Crystal; Space group; Functional; Result
CaAl₂Si₃O₁₀; Cc, #9; r²SCAN; "distance between the nearest silicon and oxygen atoms 1.57 angstrom; distance between the nearest aluminum and oxygen atoms 1.72 angstrom; distance between the nearest calcium and oxygen atoms 2.40 angstrom"
HfAgIn₂; P4/mmm, #123; r²SCAN; "distance between the nearest silver and indium atoms 2.99 angstrom; distance between the nearest hafnium and indium atoms 3.10 angstrom"
K6Na3GaSb4; P63/mmc; r²SCAN+rVV10; "distance between the nearest gallium and antimony atoms 2.60 angstrom; distance between the nearest sodium and antimony atoms 3.30 angstrom; distance between the nearest potassium and sodium atoms 3.42 angstrom"
AGGS; P1, #1; r²SCAN; "distance between the nearest germanium and sulfur atoms 2.18 angstrom; distance between the nearest gallium and sulfur atoms 2.25 angstrom; distance between the nearest silver and sulfur atoms 2.55 angstrom"
LiCeClF₄; C2/m, #12; r²SCAN; "distance between the nearest lithium and fluorine atoms 1.82 angstrom; distance between the nearest cerium and fluorine atoms 2.11 angstrom; distance between the nearest cerium and chlorine atoms 2.78 angstrom"
Cs₄TlBr₆; R3̄, #148; r²SCAN+rVV10; "distance between the nearest thallium and bromine atoms 2.79 angstrom; distance between the nearest cesium and bromine atoms 3.51 angstrom"
CoAu₂F₈; C2/m, #12; r²SCAN+U+rVV10; "distance between the nearest cobalt and fluorine atoms 1.76 angstrom; distance between the nearest gold and fluorine atoms 1.97 angstrom"
V₁₂IrSi₃; Pmmm, #47; r²SCAN; "shortest V–V distance 2.28 angstrom; distance between the nearest vanadium and silicon atoms 2.60 angstrom; distance between the nearest vanadium and iridium atoms 2.61 angstrom"
MnNb₄Te₈; P6₃/mmc, #194; r²SCAN+rVV10; "distance between the nearest niobium and tellurium atoms 2.77 angstrom; distance between the nearest manganese and tellurium atoms 2.79 angstrom"
ZrMn₆Sn₄Ge₂; P6/mmm, #191; r²SCAN; "distance between the nearest manganese and germanium atoms 2.55 angstrom; distance between the nearest manganese and tin atoms 2.85 angstrom; distance between the nearest zirconium and tin atoms 2.90 angstrom"
Hf₂CoNi; P4/mmm, #123; r²SCAN; "distance between the nearest hafnium and cobalt atoms 2.74 angstrom; distance between the nearest hafnium and nickel atoms 2.74 angstrom"
CeEuCuTeSe₂; Cmcm, #63; r²SCAN+rVV10; "distance between the nearest copper and selenium atoms 2.45 angstrom; distance between the nearest copper and tellurium atoms 2.64 angstrom; distance between the nearest cerium and selenium atoms 2.97 angstrom; distance between the nearest europium and selenium atoms 3.09 angstrom"
VTeSe; C2/m, #12; r²SCAN+rVV10; "distance between the nearest vanadium and selenium atoms 2.45 angstrom; distance between the nearest vanadium and tellurium atoms 2.72 angstrom"
Sc3ZrPt4; I4/mmm; r²SCAN; "distance between the nearest scandium and platinum atoms 2.85 angstrom; distance between the nearest zirconium and platinum atoms 2.85 angstrom"
C₂₂H₁₆O₂; P1, #1; r²SCAN+rVV10; "distance between the nearest carbon and hydrogen atoms 1.08 angstrom; distance between the nearest carbon and oxygen atoms 1.22 angstrom; shortest C–C distance 1.36 angstrom"
CdFe2I8; C2/m; r²SCAN+U+rVV10; "distance between the nearest iron and iodine atoms 2.51 angstrom; distance between the nearest cadmium and iodine atoms 2.98 angstrom"
CsAlH₅As₃O₁₂; Cc, #9; r²SCAN; "distance between the nearest hydrogen and oxygen atoms 0.98 angstrom; distance between the nearest arsenic and oxygen atoms 1.67 angstrom; distance between the nearest aluminum and oxygen atoms 1.88 angstrom; distance between the nearest cesium and oxygen atoms 3.08 angstrom"
BaSrPtAg; Amm2, #38; r²SCAN; "distance between the nearest platinum and silver atoms 2.87 angstrom; distance between the nearest strontium and silver atoms 3.22 angstrom; distance between the nearest barium and platinum atoms 3.29 angstrom"
ScFeIr; Imma, #74; r²SCAN; "shortest Fe–Fe distance 2.45 angstrom; distance between the nearest iron and iridium atoms 2.54 angstrom; distance between the nearest scandium and iron atoms 2.91 angstrom"
Ba₂MgPd₂Al; Ibam, #72; r²SCAN+rVV10; "distance between the nearest palladium and aluminum atoms 2.55 angstrom; distance between the nearest magnesium and palladium atoms 2.71 angstrom; distance between the nearest barium and palladium atoms 3.22 angstrom"
Ca₄Ir₂Zn₃; C2/m, #12; r²SCAN; "distance between the nearest iridium and zinc atoms 2.52 angstrom; distance between the nearest calcium and iridium atoms 2.82 angstrom"
LaZn₄; Cmcm, #63; r²SCAN; "shortest Zn–Zn distance 2.49 angstrom; distance between the nearest lanthanum and zinc atoms 3.25 angstrom"
Fr₂U₃Se₈; C2/m, #12; r²SCAN+rVV10; "distance between the nearest uranium and selenium atoms 2.72 angstrom; distance between the nearest francium and selenium atoms 3.60 angstrom"
NbMnIr₂; P4/mmm, #123; r²SCAN; "distance between the nearest manganese and iridium atoms 2.72 angstrom; distance between the nearest niobium and iridium atoms 2.72 angstrom"
FrMnF3; R-3m; r²SCAN+U; "distance between the nearest manganese and fluorine atoms 2.11 angstrom; distance between the nearest francium and fluorine atoms 3.20 angstrom"
MgCrTiS₄; Imma, #74; r²SCAN; "distance between the nearest magnesium and sulfur atoms 2.42 angstrom; distance between the nearest chromium and sulfur atoms 2.44 angstrom; distance between the nearest titanium and sulfur atoms 2.48 angstrom"
Mg₂ZrZn₃; P4/mmm, #123; r²SCAN; "distance between the nearest magnesium and zinc atoms 2.80 angstrom; distance between the nearest zirconium and zinc atoms 2.89 angstrom"
Cs₂NbO₄H; Cmc2₁, #36; r²SCAN; "distance between the nearest oxygen and hydrogen atoms 1.20 angstrom; distance between the nearest niobium and oxygen atoms 1.82 angstrom; distance between the nearest cesium and oxygen atoms 2.90 angstrom"
CrV(P2O7)2; P1; r²SCAN+U; "distance between the nearest phosphorus and oxygen atoms 1.48 angstrom; distance between the nearest vanadium and oxygen atoms 1.82 angstrom; distance between the nearest chromium and oxygen atoms 1.96 angstrom"
Zr₄Ni₃As₈; P4̄m2, #115; r²SCAN; "distance between the nearest nickel and arsenic atoms 2.27 angstrom; shortest As–As distance 2.70 angstrom; distance between the nearest zirconium and arsenic atoms 2.85 angstrom"
Mg₃Hf₂NbN₆; C2/m, #12; r²SCAN; "distance between the nearest niobium and nitrogen atoms 2.15 angstrom; distance between the nearest hafnium and nitrogen atoms 2.19 angstrom; distance between the nearest magnesium and nitrogen atoms 2.22 angstrom"
La₄Al₅Br₂; Cmmm, #65; r²SCAN; "shortest Al–Al distance 2.56 angstrom; distance between the nearest lanthanum and bromine atoms 3.16 angstrom; distance between the nearest lanthanum and aluminum atoms 3.21 angstrom"